amorphous SiO₂ with 4.1 OH per 100 Å² of surface, reaction O-H* + MoO2Cl2 → O-MoO2Cl* + HCl at a full inhibitor layer of trimethoxy(phenyl)silane (bound by SiPh(OMe)3 + H* → SiC8H11O2* + CH4O; 2.1 per nm²), 1.45 nm² cell; r2SCAN+rVV10 (remark: one patch of a glass that a learned potential made; the slab has a lower form); TS bond length of the reacting H–Cl pair: 1.44 Å; TS bond length of the reacting Mo–O pair: 2.01 Å; TS bond length of the reacting O–H pair: 1.37 Å; TS bond length of the reacting Mo–Cl pair: 2.85 Å
amorphous Al2O3 with 7.2 OH per nm², reaction O-H* + WCl5 → O-WCl4* + HCl at a full inhibitor layer of bis(dimethylamino)dimethylsilane (bound by SiMe2(NMe2)2 + H* → SiC4H12N* + C2H7N; 1.8 per nm²), less one molecule per cell,, 1.11 nm² cell; r2SCAN+rVV10 (remark: one patch of a glass that a learned potential made; the slab has a lower form); TS bond length of the reacting H–Cl pair: 1.48 Å; TS bond length of the reacting W–O pair: 1.88 Å; TS bond length of the reacting O–H pair: 1.30 Å; TS bond length of the reacting W–Cl pair: 2.67 Å